First-principles data

A neutral Si-on-C antisite (site 6 of 7) in Si5C7 (space group Pmm2) (48-atom cell) was studied in DFT (PBEsol), where its density of electronic states g(E) within roughly 0.4 eV on either side of the Fermi level equals 0.119 states/eV per atom.
Hf2MoPd (space group Fm-3m) was studied in r2SCAN meta-GGA, where its density of electronic states g(E) within roughly 0.4 eV on either side of the Fermi level equals 0.460 states/eV per atom.
Within HSE06 hybrid DFT, Pb5SnS6 (space group P2/m) is found to have a calculated minimum direct band gap of 0.488 eV.
Within PET-MAD-S 1.6 (machine-learned potential), Cl1 Cs2 N3 (space group P4/mbm) is found to have an average volume per atom of 26.2 Å³ per atom.
Within rev-vdW-DF2, the (10-11) surface of La2Pd6Zn (space group P-3m1) (7.6 Å film) is found to have a work function Φ of 3.09 eV.
a (0 1 0)-oriented Ag2 In2 S5 Zn1 surface (space group Cm) (7.9 Å film) was studied in optPBE-vdW, where its electron affinity equals 4.73 eV.
C4 Cs3 O4 Rb1 (space group Amm2) was studied in MACE-MPA-0 (machine-learned potential), where its formation energy equals -0.92 eV atom⁻¹.
Within DFT (PBEsol), Ga_V in A15 V3Au (space group Pm-3n) (1 in 24) is found to have an energy of substitution of -0.28 eV.
A sheet of F12 Mn1 Ta2 (space group P-1) (1 layer) was studied in SOGGA (remark: doubtful: it includes the strain energy of another functional's geometry), where its formation energy equals -3.00 eV atom⁻¹.
Within MACE-MPA-0 (machine-learned potential), a (10-10)-oriented In2 O1 Ti6 surface (space group P-3m1) (15.2 Å film) is found to have a surface energy γ of 1.45 J/m2.
Within HSE06 hybrid DFT, Mo1 Se3 Te1 W1 (space group P-6m2) is found to have a calculated widest gap in the density of states around EF of 0.949 eV and a calculated energy of the lowest unoccupied state relative to the highest occupied state of 0.949 eV.
a (10-10)-oriented Co1 Pt2 surface (space group P-62m) (6.3 Å film) was studied in HSE06 hybrid DFT, where its net magnetization equals 1.05 μB/atom.
As_i^× in As1 Co4 Ge3 La2 (space group P4mm) (30-atom cell, from the pure elements) was studied in PET-OMat-S (machine-learned potential), where its E_form equals 2.52 eV.
Zr substituting for Ta in TaPt2Pd (space group Pmmn) (1 in 8) was studied in rev-vdW-DF2, where its density of electronic states g(E) within roughly 0.4 eV on either side of the Fermi level equals 0.475 states/eV per atom.
Li_Ca in Ba7 Ca1 (space group Fm-3m) (1 in 4) was studied in vdW-DF2 (remark: doubtful: it includes the strain energy of another functional's geometry), where its energy of substitution equals 0.15 eV.
a (1 1 0)-oriented Au1 Ni1 Ta1 Ti1 surface (space group P4mm) (6.7 Å film) was studied in DFT (PBEsol), where its density of electronic states g(E) within roughly 0.2 eV on either side of the Fermi level equals 0.902 states/eV per atom.